DFT results

Task: estimate the r2SCAN result for K2TiWO6 (Amm2).
Answer: E_form -2.60 eV/atom

Task: estimate the PBE+U result for Sr4Cr2O7 (Cmce).
Answer: E_form -2.79 eV/atom

Q: What does LDA give for ordered GeS0.5Se0.5 (R-3m)?
A: The E_form is -0.27 eV/atom.

Task: estimate the LDA result for Ru2PtNi (P3m1) (remark: doubtful: it includes the strain energy of another functional's geometry).
Answer: E_form 0.05 eV/atom

Q: What does r2SCAN give for Hg2Ge (I41/amd) (remark: doubtful: it includes the strain energy of another functional's geometry)?
A: The E_form is 0.55 eV/atom.

Task: estimate the PET-OMAD-S (machine-learned potential) result for Lu2In3Ga3 (Pmm2).
Answer: E_form -0.41 eV/atom

Task: estimate the PET-OMat-S (machine-learned potential) result for ordered Sn0.5Ge1.5Pb (I-4m2).
Answer: E_form 0.19 eV/atom

Q: What does PBEsol give for Mg3S2Se (P31m)?
A: The E_form is -1.35 eV/atom.

Q: What does PBE give for RuCu4Al7 (Pmmm)?
A: The E_form is -0.13 eV/atom.

Task: estimate the PET-OMat-S (machine-learned potential) result for CaHgSn2 (P4/mmm).
Answer: E_form -0.39 eV/atom

Q: What does TPSS give for Pd2Ge (P63/mmc) (remark: doubtful: it includes the strain energy of another functional's geometry)?
A: The E_form is -0.44 eV/atom.

Q: What does r2SCAN give for Si2CGe (P3m1) (remark: doubtful: it includes the strain energy of another functional's geometry)?
A: The E_form is 0.36 eV/atom.

Task: estimate the PBE result for Mg2Zn3S4Se (R3m).
Answer: E_form -1.00 eV/atom

Q: What does LDA give for Hf3SnO8 (C2/c)?
A: The E_form is -3.47 eV/atom.

Q: What does PBE give for BaSrSb (Imm2)?
A: The E_form is -0.84 eV/atom.

Task: estimate the PBEsol result for Pt3PdFe3 (R3).
Answer: E_form -0.12 eV/atom